compound  space group  functional  bulk elastic modulus [GPa]
Sc3Ir2Mg3  P-62m  r2SCAN  91
Lu2TeS  R3m  HSE06  85